Computed values

Compound	Symmetry	Theory	Calculated direct gap Eg,dir [eV]
tetragonal CuFPbSe	P4/nmm, no. 129	DD-r2SCANH	2.021